AM05 run on Cu₃Pt₂Co₃ [P4mm] finished: density of states within about 0.2 eV of the Fermi energy = 0.867 states/eV per atom, spin polarization near the Fermi level = -57.69 %, maximum site-projected spin moment = 1.837 μB